Simulation summary

* rubidium molybdate (Rb2MoO4) (space group Pnma, orthorhombic): r2SCAN distance to the next valence band 0.00 eV